Simulation summary

1. trigonal Hf2 N3 Sc1 (11-20) surface in P-3m1, film thickness 9.5 Å: rev-vdW-DF2 work function 3.42 eV
2. monoclinic As6 Co1 Pd1 (110) surface in C2/m, film thickness 8.9 Å: r2SCAN work function 4.85 eV
3. monoclinic Mo1 N2 W1 Zr1 (010) surface in Cc, film thickness 10.4 Å: vdW-DF-cx work function 3.49 eV
4. Au2GeBi2 in P-1, (010) surface, 12.0 Å film: r2SCAN work function 4.12 eV
5. rhombohedral ordered InP$_{0.8}$As$_{0.2}$ (11-20) surface in R-3m, film thickness 7.7 Å: PBEsol work function 4.79 eV
6. tetragonal Al1 Co2 Si1 (110) surface in P4/mmm, film thickness 11.4 Å: HSE06 work function 5.02 eV
7. S6 Se2 Sn3 Ta1, neutral V$_{\mathrm{S}}$ (site 3 of 6) in a sheet, 36 atoms per supercell: r2SCAN+SOC (remark: doubtful) work function 5.07 eV
8. LuHCl in R-3m, sheet, 2 layers: HSE06+D3(BJ) (remark: doubtful) work function 2.84 eV
9. tetragonal Al1 Au1 Ti1 (110) surface in I4mm, film thickness 8.3 Å: r2SCAN+rVV10 work function 4.46 eV
10. Ag3 Al1, (11-20)-oriented film, roughly 9 Å in thickness, outermost Ag sites occupied by Au: vdW-DF3-opt2 work function 4.98 eV
11. Al3 Mg1 Ru2, (110)-oriented film, film thickness ~9 Å, plane indexed on the ordered lattice: r2SCAN work function 4.41 eV
12. Heusler HfNi$_2$Al (110) surface, film thickness 4.3 Å: PBEsol work function 4.04 eV
13. Y3PdZn3Ge2 in P-62m, (10-10) surface, 5.9 Å film: HSE06 work function 3.12 eV
14. ScAu, (110) film, about 14 Å thick: HSE06 work function 3.73 eV
15. tetragonal Mn1 Nb2 Ta2 (001) surface in I4/mmm, film thickness 8.1 Å: PBEsol work function 4.13 eV
16. Mn3 Te8 V1, free-standing 2D crystal: PBEsol work function 4.63 eV
17. hexagonal Ge2 Mg4 Pd1 Pt1 (11-20) surface in P-6m2, film thickness 10.9 Å: r2SCAN work function 4.18 eV
18. cubic Al1 Cu1 Ni1 Zn1 (110) surface in F-43m, film thickness 6.1 Å: LDA work function 4.80 eV
19. rhombohedral Hf2 N4 Ti1 Zr1 (11-20) surface in R-3m, film thickness 7.9 Å: PBEsol work function 3.24 eV
20. Be2SnGeP4 in I-4, (100) surface, 7.9 Å film: LDA work function 5.05 eV
21. rhombohedral C3 Mo2 Zr2 (11-20) surface in R3m, film thickness 7.9 Å: HSE06 work function 3.32 eV
22. trigonal Al3 Nb1 Ti2 (10-10) surface in P-3m1, film thickness 7.8 Å: r2SCAN work function 4.07 eV
23. tetragonal Co1 Ir1 Ta4 (101) surface in P4/mcc, film thickness 9.8 Å: HSE06 work function 4.48 eV
24. tetragonal Si2 V2 W1 (100) surface in P4/mbm, film thickness 12.9 Å: r2SCAN+SOC work function 4.72 eV